{"compound": "bronze-phase titanium dioxide", "method": "HSE06", "formation enthalpy [eV per atom]": -3.2, "experiment": "TiO2 (phase not stated): formation enthalpy = -944.7 kJ/mol (298 K)"}
{"compound": "Rb2GeCl4", "space_group": "P21212", "system": "(010) surface plane, same facet, different termination", "method": "r²SCAN+rVV10", "surface energy [J/m^2]": 0.2}
{"compound": "GeV16S24", "space_group": "P-1", "method": "r2SCAN", "mean surface energy of the equilibrium morphology [J/m^2]": 0.31, "proportion of the equilibrium particle surface occupied by the dominant facet type [%]": 66, "flatness of the equilibrium crystal shape": 3.24, "equilibrium crystal shape (ECS) elongation": 1.62, "sphericity of the equilibrium crystal shape": 0.63, "E_form (5 nm NP) [eV per atom]": -1.128}
{"compound": "Mg4Ni3O8", "space_group": "I4/mmm", "method": "HSE06", "formation enthalpy [eV per atom]": -2.1}
{"compound": "Nb5Ge3B", "space_group": "P63/mcm", "method": "r2SCAN", "shear modulus [GPa]": 120, "Young's modulus (Y) [GPa]": 299}
{"compound": "NaSiBO4", "space_group": "Pca21", "method": "r2SCAN", "total magnetic moment per atom [Bohr magnetons per atom]": 0.0}
{"compound": "BiBO3", "space_group": "P212121", "method": "HSEsol", "calculated smallest direct band-gap energy E_g,dir [eV]": 4.90, "density ρ [g cm⁻³]": 7.02, "E_hull (compound itself excluded from the hull) [meV/atom]": 37}
{"compound": "Ba2SiTe2S2", "space_group": "P21/m", "method": "r2SCAN", "ion-clamped dielectric constant (r²SCAN)": 5.52}